Calculated properties

According to DFT-r2SCAN, Bi4O7 in P-1 has a density ρ of 9.15 g/cm³, a formation energy ΔE_cp relative to the most competing phases of -13 meV atom⁻¹ and a cohesive energy of the solid of 3.83 eV atom⁻¹.